Simulation summary

At the transition-state theory on HSE06-D3(BJ)//r²SCAN+rVV10 level, the reaction O-H* + RuO4 → O-RuO3(OH)* at a full inhibitor layer of trimethoxy(phenyl)silane (bound by SiPh(OMe)3 + H* → SiC8H11O2* + CH4O; 2.1 per nm²) on a-SiO2 (4.1 OH/nm²) (A = 1.45 nm², P = 10 Pa) (remark: not checked against measurements; one patch of a glass that a learned potential made; the slab has a lower form; with estimated vibrations) shows a log10[k(250 °C)/s⁻¹] for the adsorbed precursor state reacting of -3.3.
According to HSE06 hybrid DFT, Al-site La in cubic AlAs has a highest stable charge q of 1 e and a q_min (lowest stable charge state) of 0.00 e.
At the DFT (PBEsol) level, Mo (Im-3m) (in tension along [100], other stresses relaxed) (remark: the same calculation in r2SCAN missed its lab check) shows a tensile σ_ideal (first true-stress peak) of 30.0 GPa.
At the r2SCAN meta-GGA level, Ge (Fd-3m) doped with 1.56 at.% substitutional Tl (6.8×10²⁰ cm⁻³) (periodic array of neutral dopants, at the undoped r2SCAN lattice, conduction band edge taken at L) (remark: not checked against measurements) shows a change in the Fermi level's distance below the VBM on including SOC (rigid bands of the undoped host holding as many holes) of 0.091 eV.